First-principles data

1. β-Si3N4, point defect Li_Si, q = -3, n_def = 1 × 10²⁰ cm⁻³, no scattering by free carriers: PBEsol (partly with r2SCAN force constants) + T-matrix and Boltzmann transport (remark: the same calculation in r2SCAN missed its lab check on dopants that give free carriers; the defect's scattering is probably a little low; this method makes the pure crystal's conductivity far too high) mean phonon-defect scattering rate from the force-constant change alone (2 THz) 1.5 ns⁻¹, mean phonon-defect scattering rate from the force-constant change alone (3 THz) 18 ns⁻¹, mean phonon-defect scattering rate from the force-constant change alone (4 THz) 34 ns⁻¹, mean phonon-defect scattering rate from the force-constant change alone (6 THz) 250 ns⁻¹, mean phonon-defect scattering rate from the force-constant change alone (8 THz) 220 ns⁻¹, mean phonon-defect scattering rate from the force-constant change alone (12 THz) 170 ns⁻¹